Calculated properties

| Compound | Case | Theory | Remark | Result |
|---|---|---|---|---|
| O-vacancy defect with H and F added, near the a-Al2O3/a-InGaZn4O7 heterointerface | 0.2 angstroms inside the Al2O3 (amorphous) from interface 1 | HISS | one site in one model; a metastable level in HSE06; the same calculation in HSE06 missed its lab check | (+1/0) charge transition level above the a-InGaZn4O7 VBM 1.31 eV |
| an O vacancy with added N near the interface of amorphous HfO2 on amorphous InGaZn4O7 | 0.2 Å into the amorphous HfO2 from interface 1 | HISS | one site in one model; a metastable level in HSE06; the glass itself may hold the carrier; the same calculation in HSE06 missed its lab check | (0/-1) charge transition level above the a-InGaZn4O7 VBM 2.61 eV |